DFT results

Within HSE06 on r2SCAN geometries, a Zn atom (bonded to 4 O and 1 H; to 4 O without the defect; 1.74 Å from the defect) at interstitial H (charge -1; as H on metal; nearest metals Zn at 1.6 Å, Zn at 1.7 Å, Zn at 3.0 Å, Ga at 3.1 Å and Zn at 3.2 Å) in amorphous InGaZnO4 (remark: such values missed their lab check; a learned potential made the glass; usually not the lowest form at this charge) is found to have a ⁶⁷Zn quadrupolar coupling constant C_Q of 33.2 MHz.